A Si vacancy with added H (charge +1; 3.1 Å into the Si from the interface; nearest its centre are H at 0.6 Å, Si at 1.9 Å and Si at 2.1 Å) in a stack of SiO2 on Si(001) (model 3) was studied in PBEsol on HSE06 geometries (remark: atoms' shifts narrowly missed their lab check; one small model of the interface; atoms move off their sites), where its initial-state Si 2p binding-energy shift caused by the defect (one atom 1.9 Å from the defect's centre) equals 0.83 eV, its initial-state Si 2p binding-energy shift caused by the defect (one atom 2.1 Å from the defect's centre) equals 0.00 eV, its initial-state Si 2p binding-energy shift caused by the defect (one atom 2.5 Å from the defect's centre) equals 0.17 eV, its initial-state Si 2p binding-energy shift caused by the defect (one atom 2.8 Å from the defect's centre) equals 0.45 eV, its initial-state Si 2p binding-energy shift caused by the defect (one atom 3.3 Å from the defect's centre) equals 0.35 eV and its initial-state Si 2p binding-energy shift caused by the defect (one atom 3.4 Å from the defect's centre) equals 0.19 eV. An N vacancy (charge +1; 4.0 Å into the amorphous Si3N4 from the interface at the N face (000-1) of Al0.25Ga0.75N; nearest its centre are Si at 1.3 Å, N at 2.1 Å and Si at 2.2 Å) in a stack of Si3N4 on polar Al0.25Ga0.75N surfaces was studied in PBEsol on HSE06 geometries (remark: atoms' shifts narrowly missed their lab check; one small model of the interface), where its initial-state Si 2p binding-energy shift caused by the defect (one atom 1.3 Å from the defect's centre) equals 1.02 eV, its initial-state N 1s binding-energy shift caused by the defect (one atom 2.1 Å from the defect's centre) equals 2.09 eV, its initial-state Si 2p binding-energy shift caused by the defect (one atom 2.2 Å from the defect's centre) equals 0.26 eV, its initial-state N 1s binding-energy shift caused by the defect (one atom 2.3 Å from the defect's centre) equals 1.05 eV, its initial-state Si 2p binding-energy shift caused by the defect (one atom 2.4 Å from the defect's centre) equals 0.53 eV and its initial-state N 1s binding-energy shift caused by the defect (one atom 2.6 Å from the defect's centre) equals 0.46 eV. Within PBEsol on HSE06 geometries, a regular C-C bond with added 2 H (charge 0; 0.6 Å into the 4H-SiC from the interface at the Si face (0001) of 4H-SiC; nearest its centre are C at 0.4 Å, H at 1.1 Å and C at 1.3 Å) in a stack of 4H-SiC with SiO2 films on its polar faces (model 4) (remark: atoms' shifts narrowly missed their lab check; one small model of the interface; the named bond stays whole, and another breaks) is found to have an initial-state Si 2p binding-energy shift caused by the defect (one atom 4.0 Å from the defect's centre) of 0.02 eV.